Calculated properties

* α-quartz SiO2 (P3221), Sc on Si's site, charge 0, spin 1/2, about C1 symmetry, nucleus: O with 2 Si at 1.60 to 1.63 Å, 2.52 Å from the atom with the most spin: r²SCAN on HSE06 geometries (remark: HSE06, which gave the structure, may spread the hole too far) quadrupole coupling eQVzz/h of ¹⁷O -4.74 MHz, net spin on the atom (in its Voronoi cell) 0.097 electrons
* m-HfO2, interstitial titanium, charge -1, spin 1/2, about C1 symmetry, nucleus: O with 1 Ti at 2.15 Å and 4 Hf at 2.15 to 2.27 Å, 2.15 Å from the atom with the most spin: r²SCAN on HSE06 geometries quadrupole coupling eQVzz/h of ¹⁷O 1.49 MHz, net spin on the atom (in its Voronoi cell) 0.004 electrons